First-principles data

Calculations on a surface Hf atom (bonded to 7 O, and to F of the adsorbate; 3.7 Å below the adsorbate-free surface's top heavy atom) beside intact adsorbed ClF3 on HfO₂ (amorphous, 6.7 surface F per nm²) (surface coverage 0.84 nm⁻²) with r2SCAN ΔSCF on r2SCAN+rVV10 geometries (remark: its lab check passed, but had no case like this; one small patch, and a learned potential made the glass; the surface is metastable, as it has a lower form; partly dissociated, with a bond stretched by over 18%; its calibration, in a metal, may not carry over; at best metastable, as a reacted form is lower; less sure for a transition metal in a compound) yield a binding energy Eb of the hafnium 4f7/2 level with respect to the vacuum level of the surface without adsorbates (calibrated to one measured line) of 22.50 eV.